Simulation summary

1. CH3OH adsorbed on Ni-terminated δ-Ni2Si(100) (axes b < a < c): rev-vdW-DF2 (remark: this method missed its lab check on binding energies) ΔG_ads (harmonic approximation, 200 °C, 10 Pa) 0.35 eV, ΔG_ads (harmonic approximation, 300 °C, 10 Pa) 0.58 eV, ΔG_ads (harmonic approximation, 400 °C, 10 Pa) 0.81 eV